Calculated properties

## insertion reaction IrCl3 + SiCl2 → Ir(SiCl3)Cl2 in the gas phase
collision theory for hard spheres 5 Å across results
remark: not checked against measurements; no saddle was found, and the real rate may be far lower; may be far slower at low pressure
log10 of an upper bound on the rate constant in cm³ molecule⁻¹ s⁻¹ (100 °C, high-pressure limit): -9.6
log10 of an upper bound on the rate constant in cm³ molecule⁻¹ s⁻¹ (200 °C, high-pressure limit): -9.5
log10 of an upper bound on the rate constant in cm³ molecule⁻¹ s⁻¹ (300 °C, high-pressure limit): -9.5
log10 of an upper bound on the rate constant in cm³ molecule⁻¹ s⁻¹ (400 °C, high-pressure limit): -9.5

## gas-phase ligand exchange Co(tmeda)Cl2 + SiH3N(CH3)2 → Co(N(CH3)2)(tmeda)Cl + SiH3Cl, tmeda: tetramethylethylenediamine
collision-limit rate theory on PW6B95-D3(BJ)//ωB97X-D3(BJ) results
remark: not checked against measurements; no saddle was found, and the real rate may be far lower
log10 of an upper bound on the rate constant in cm³ molecule⁻¹ s⁻¹ (100 °C, high-pressure limit): -22.9
log10 of an upper bound on the rate constant in cm³ molecule⁻¹ s⁻¹ (200 °C, high-pressure limit): -20.2
log10 of an upper bound on the rate constant in cm³ molecule⁻¹ s⁻¹ (300 °C, high-pressure limit): -18.4
log10 of an upper bound on the rate constant in cm³ molecule⁻¹ s⁻¹ (400 °C, high-pressure limit): -17.2

## gas-phase ligand exchange SiH(N(CH3)2)3 + AlCl3 → SiHCl(N(CH3)2)2 + Al(N(CH3)2)Cl2
collision-limit rate theory on ωB97M-V//ωB97X-D3(BJ) results
remark: not checked against measurements; no saddle was found, and the real rate may be far lower; the pair may be trapped as a complex; a second search found a slower path, over a saddle
log10 of an upper bound on the rate constant in cm³ molecule⁻¹ s⁻¹ (100 °C, high-pressure limit): -10.1
log10 of an upper bound on the rate constant in cm³ molecule⁻¹ s⁻¹ (200 °C, high-pressure limit): -9.9
log10 of an upper bound on the rate constant in cm³ molecule⁻¹ s⁻¹ (300 °C, high-pressure limit): -9.8
log10 of an upper bound on the rate constant in cm³ molecule⁻¹ s⁻¹ (400 °C, high-pressure limit): -9.7

## reaction of YCl$_3$ with HI to form YCl$_2$I and HCl in the gas phase
collision-limit rate theory on ωB97M-V//ωB97X-D3(BJ) results
remark: this method missed its lab check on rates; no saddle was found, and the real rate may be far lower
log10 of an upper bound on the rate constant in cm³ molecule⁻¹ s⁻¹ (100 °C, high-pressure limit): -10.5
log10 of an upper bound on the rate constant in cm³ molecule⁻¹ s⁻¹ (200 °C, high-pressure limit): -10.2
log10 of an upper bound on the rate constant in cm³ molecule⁻¹ s⁻¹ (300 °C, high-pressure limit): -10.1
log10 of an upper bound on the rate constant in cm³ molecule⁻¹ s⁻¹ (400 °C, high-pressure limit): -9.9

## homogeneous gas reaction in which TiH$_2$F$_2$ and BH$_3$ swap ligands to yield TiH$_3$F and BH$_2$F
collision-limit rate theory on PW6B95-D3(BJ)//ωB97X-D3(BJ) results
remark: not checked against measurements; no saddle was found, and the real rate may be far lower; the pair may be trapped as a complex
log10 of an upper bound on the rate constant in cm³ molecule⁻¹ s⁻¹ (100 °C, high-pressure limit): -20.0
log10 of an upper bound on the rate constant in cm³ molecule⁻¹ s⁻¹ (200 °C, high-pressure limit): -17.6
log10 of an upper bound on the rate constant in cm³ molecule⁻¹ s⁻¹ (300 °C, high-pressure limit): -16.1
log10 of an upper bound on the rate constant in cm³ molecule⁻¹ s⁻¹ (400 °C, high-pressure limit): -15.0

## homogeneous gas reaction in which MoH$_2$Cl$_3$ and BH$_3$ swap ligands to yield MoH$_3$Cl$_2$ and BH$_2$Cl
collision-limit rate theory on PW6B95-D3(BJ)//ωB97X-D3(BJ) results
remark: not checked against measurements; no saddle was found, and the real rate may be far lower; the pair may lose H2 instead
log10 of an upper bound on the rate constant in cm³ molecule⁻¹ s⁻¹ (100 °C, high-pressure limit): -9.8
log10 of an upper bound on the rate constant in cm³ molecule⁻¹ s⁻¹ (200 °C, high-pressure limit): -9.7
log10 of an upper bound on the rate constant in cm³ molecule⁻¹ s⁻¹ (300 °C, high-pressure limit): -9.6
log10 of an upper bound on the rate constant in cm³ molecule⁻¹ s⁻¹ (400 °C, high-pressure limit): -9.5

## homogeneous gas reaction in which ScBr$_3$ and BCl$_3$ swap ligands to yield ScBr$_2$Cl and BBrCl$_2$
collision-limit rate theory on CCSD(T)//ωB97X-D3(BJ) results
remark: not checked against measurements; no saddle was found, and the real rate may be far lower
log10 of an upper bound on the rate constant in cm³ molecule⁻¹ s⁻¹ (100 °C, high-pressure limit): -10.3
log10 of an upper bound on the rate constant in cm³ molecule⁻¹ s⁻¹ (200 °C, high-pressure limit): -10.0
log10 of an upper bound on the rate constant in cm³ molecule⁻¹ s⁻¹ (300 °C, high-pressure limit): -9.8
log10 of an upper bound on the rate constant in cm³ molecule⁻¹ s⁻¹ (400 °C, high-pressure limit): -9.7

## homogeneous gas reaction in which MoF$_5$ and TiCl$_4$ swap ligands to yield MoClF$_4$ and TiCl$_3$F
collision theory for hard spheres 5 Å across results
remark: not checked against measurements; no saddle was found, and the real rate may be far lower
log10 of an upper bound on the rate constant in cm³ molecule⁻¹ s⁻¹ (100 °C, high-pressure limit): -9.6
log10 of an upper bound on the rate constant in cm³ molecule⁻¹ s⁻¹ (200 °C, high-pressure limit): -9.6
log10 of an upper bound on the rate constant in cm³ molecule⁻¹ s⁻¹ (300 °C, high-pressure limit): -9.6
log10 of an upper bound on the rate constant in cm³ molecule⁻¹ s⁻¹ (400 °C, high-pressure limit): -9.5

## gas-phase abstraction Al(CH$_3$CH(CH$_3$)O)(CH$_3$)$_2$ + Br → Al(CH$_3$C(CH$_3$)O)(CH$_3$)$_2$ + HBr
collision-limit rate theory on PW6B95-D3(BJ)//ωB97X-D3(BJ) results
remark: no saddle was found, and the real rate may be far lower; the pair may be trapped as a complex
log10 of an upper bound on the rate constant in cm³ molecule⁻¹ s⁻¹ (100 °C, high-pressure limit): -10.1
log10 of an upper bound on the rate constant in cm³ molecule⁻¹ s⁻¹ (200 °C, high-pressure limit): -9.7
log10 of an upper bound on the rate constant in cm³ molecule⁻¹ s⁻¹ (300 °C, high-pressure limit): -9.6
log10 of an upper bound on the rate constant in cm³ molecule⁻¹ s⁻¹ (400 °C, high-pressure limit): -9.5

## gas-phase oxidative addition Rh(EtCp) + SiHCl3 → RhH(SiCl3)(EtCp)
collision theory for hard spheres 5 Å across results
remark: not checked against measurements; no saddle was found, and the real rate may be far lower; needs a change of spin, so may be far slower; may be far slower at low pressure
log10 of an upper bound on the rate constant in cm³ molecule⁻¹ s⁻¹ (100 °C, singlet path, high-pressure limit): -9.6
log10 of an upper bound on the rate constant in cm³ molecule⁻¹ s⁻¹ (200 °C, singlet path, high-pressure limit): -9.6
log10 of an upper bound on the rate constant in cm³ molecule⁻¹ s⁻¹ (300 °C, singlet path, high-pressure limit): -9.5
log10 of an upper bound on the rate constant in cm³ molecule⁻¹ s⁻¹ (400 °C, singlet path, high-pressure limit): -9.5

## homogeneous gas reaction in which ScHBr$_2$ and SiH$_4$ swap ligands to yield ScH$_2$Br and SiH$_3$Br
collision-limit rate theory on r2SCAN-D4//ωB97X-D3(BJ) results
remark: not checked against measurements; no saddle was found, and the real rate may be far lower
log10 of an upper bound on the rate constant in cm³ molecule⁻¹ s⁻¹ (100 °C, high-pressure limit): -30.0
log10 of an upper bound on the rate constant in cm³ molecule⁻¹ s⁻¹ (200 °C, high-pressure limit): -25.4
log10 of an upper bound on the rate constant in cm³ molecule⁻¹ s⁻¹ (300 °C, high-pressure limit): -22.4
log10 of an upper bound on the rate constant in cm³ molecule⁻¹ s⁻¹ (400 °C, high-pressure limit): -20.3

## homogeneous gas reaction in which MoHCl$_4$ and BH$_3$ swap ligands to yield MoH$_2$Cl$_3$ and BH$_2$Cl
collision theory for hard spheres 5 Å across results
remark: not checked against measurements; no saddle was found, and the real rate may be far lower; the pair may lose H2 instead
log10 of an upper bound on the rate constant in cm³ molecule⁻¹ s⁻¹ (100 °C, high-pressure limit): -9.2
log10 of an upper bound on the rate constant in cm³ molecule⁻¹ s⁻¹ (200 °C, high-pressure limit): -9.2
log10 of an upper bound on the rate constant in cm³ molecule⁻¹ s⁻¹ (300 °C, high-pressure limit): -9.1
log10 of an upper bound on the rate constant in cm³ molecule⁻¹ s⁻¹ (400 °C, high-pressure limit): -9.1